Simulation summary

When Zr3NbTi4Si8 in Pmm2 (-1.6% biaxial strain in the (001) plane) is calculated with DFT-PBEsol, the density of states within about 0.4 eV of the Fermi energy is 0.582 states/eV per atom.
When MgGeNP in P3m1 (+2% strain along the [11-20] axis, no transverse cell relaxation) is calculated with PET-OMAD-S+D3(BJ) (machine-learned potential), the strain energy is 3.293 meV atom⁻¹ and the σ_uniaxial (tensile > 0) is 3.218 GPa.